Calculated properties

Calculations on Sc$_8$CdAg$_3$ in C2/m with r2SCAN-L (remark: doubtful: it includes the strain energy of another functional's geometry) yield an excess enthalpy over a mechanical mixture of I4/mmm Sc$_2$Cd and I4/mmm Sc$_2$Ag of 8.062 meV atom⁻¹.